CH2C(O)CHCHCHCH adsorbate on Ir(211) by rev-vdW-DF2 -> net Bader charge on the adsorbate -0.62 e, work function change on adsorption (one adsorbate per 1.09 nm²) -0.79 eV, highest harmonic wavenumber of the adsorbate 3049 cm-1
the gas-phase reaction BMe3 + H2S → BMe2(SH) + CH4 by transition-state theory on ωB97M-V//PBE0-D3(BJ) (remark: not checked against measurements; the barrier from the reactants' complex may be much higher) -> log10 of the rate per molecule in s⁻¹ under 100 Pa of the co-reactant (200 °C) -9.1, log10 of the rate per molecule in s⁻¹ under 100 Pa of the co-reactant (300 °C) -7.1, log10 of the rate per molecule in s⁻¹ under 100 Pa of the co-reactant (400 °C) -5.6
Ti in the Σ = 5 (310) symmetric tilt boundary of fcc Rh, tilt axis [001], sitting substitutionally on Rh positions, solute excess counted as 4.38 solute atoms per nm² by DFT (r2SCAN) -> shortest Ti-Rh distance 2.59 Å, Bader charge of the Ti solute 1.56 e, expansion normal to the boundary, relative to the clean one 0.02 Å
P21/c ZrO2 with 6.25% of the cations replaced by Si and 6.25% by Ti, zero pressure, one Zr28Si2Ti2O64 SQS by r2SCAN+rVV10 (remark: not checked against measurements; the monoclinic phase is strongly distorted) -> Hill bulk modulus 181 GPa, Hill shear modulus 81 GPa
Al(CH3)2Cl2 adsorbed on Al-terminated γ-TiAl(110) by rev-vdW-DF2 (remark: some starts fell apart, so it may be short-lived) -> net Bader charge on the adsorbate -0.95 e, work function change on adsorption (one adsorbate per 1.37 nm²) 0.32 eV, highest harmonic wavenumber of the adsorbate 3012 cm-1
hydroxylated m-ZrO2(-111) with 4.5 × 10¹⁴ bridging OH/cm², reaction [C6H6N]* + Ru(EtCp)2 → EtCp* + [C6H6N]Ru(EtCp)* (Ru(EtCp)2 = bis(ethylcyclopentadienyl)ruthenium) at a full inhibitor layer of aniline (bound by aniline + OH* → C6H6N* + H2O; 2.3 per nm²), 1.33 nm² periodic slab model by HSE06-D3(BJ)//r2SCAN+rVV10 (remark: not checked against measurements) -> reaction energy (from the separated reactants to the adsorbed products) 0.85 eV
decomposition of surface-bound SiH2OH to surface-bound SiHOH and hydrogen adatom on Ru(10-11) by rev-vdW-DF2 (remark: not checked against measurements) -> reaction energy (each species adsorbed separately) -0.36 eV
monoclinic gallium sesquioxide, As dopant on an O site (AsO), 3-coordinate O site, mean O–Ga bond length 1.91 Å, spin-only moments 1 μB (charge 0) and 0 μB (charge -1) by hybrid DFT (HSE06) (remark: one charge is never the lowest (negative U); the host also self-traps holes; from an extrapolated curve; such barriers missed their lab check, and real ones can be far lower) -> classical capture barrier from the configuration-coordinate curves (hole capture at charge -1) 1.04 eV
F/Si(100)-(2×1) with F-Si-Si-F dimers, etch step (*Si)SnF3 + F2(g) → *SiF + SnF4(g) (F2 breaking the last Sn-Si back bond; once the site has reacted with 2 F2; Sn in place of the reacting Si atom), lateral cell size: 1.18 nm² by r2SCAN+rVV10 (remark: may include the relief of strain in an etched pit) -> zero-point correction to the reaction energy (from the separated reactants to the separated products) 0.04 eV
amorphous In-Ga-Zn oxide (In:Ga:Zn = 1:3:2), O atom (neighbours Ga at 1.82 Å (which has 4 O), Ga at 1.91 Å (6 O), Zn at 2.00 Å (5 O)), defect-free, quenched sample 1, 1 eV broadening, energy scale calibrated to ZnO's measured peak by r2SCAN with a full core hole (remark: not checked against measurements; a learned potential made the glass) -> peak cross-section of the O K-edge absorption (1st of 2 peaks) 1.30 Mb, peak cross-section of the O K-edge absorption (2nd of 2 peaks) 0.62 Mb
gas-phase dissociative electron attachment e⁻ + TiMeF2 → TiF2 + CH3⁻ by r2SCAN-D4//ωB97X-D3(BJ) (remark: not checked against measurements) -> thermochemical threshold energy at 0 K 2.82 eV
bixbyite diindium trioxide, complex of a Mg dopant on an In site and a vacancy on the O sublattice (MgIn–VO), charge +2, spin 1/2, on the In site with 6 O at a mean 2.19 Å, about C1 symmetry, nucleus: O with 1 Mg at 2.03 Å and 3 In at 2.19 to 2.36 Å, 2.44 Å from the atom with the most spin by hybrid DFT (HSE06) -> net p spin on the atom (in its PAW sphere) 0.260 electrons
[MoO3Cl2(H2O)]2− in water, octahedral structure, 2S + 1 = 1 by B3LYP-D4/C-PCM with 12 explicit outer waters -> mean bond length from Mo to Cl 2.723 Å, mean bond length from Mo to oxo 1.743 Å, mean bond length from Mo to water 2.244 Å, number of hydrogen bonds donated to the outer waters 2, number of hydrogen bonds accepted from the outer waters 10
reaction Al(CH3)3* → Al(CH3)2* + CH3* on Al-terminated RuAl(100) precovered with 2.5 acac per nm², 1.61 nm² cell, acac: acetylacetonate by RPBE//rev-vdW-DF2 (remark: the reactant is unbound in this method, so this means little) -> activation barrier from the adsorbed reactant 1.62 eV
third transition state in the aqueous cleavage of the Si-O bond of SiF3-OB(OH)2 (a cluster model of borosilicate glass) by OH⁻, 3 further explicit waters, etchant at 1 mol/L, associative path; at this point: Si-O breaks and 3 H transfers by B3LYP-D4/C-PCM -> Si-O distance (bond to the leaving group) 1.829 Å, magnitude of the imaginary frequency 613 cm-1
W(110) (clean surface), surface W atom (bonded to 10 W, and to O and N of the adsorbate; 0.1 Å above the adsorbate-free surface's top heavy atom) beside intact adsorbed NO, at a coverage of 0.88/nm² by PBEsol ΔSCF on r2SCAN+rVV10 geometries (remark: its lab check passed, but had no case like this; at best metastable, as a reacted form is lower) -> core-level W 4f7/2 binding energy (from the Fermi level, calibrated to one measured line) 31.65 eV, core-level W 4f7/2 binding-energy shift (relative to the substrate's own line) 0.25 eV